Calculated properties

CsGaP2 (P21/c) by perturbation theory (r²SCAN) → ε∞ (AMSET input) 6.6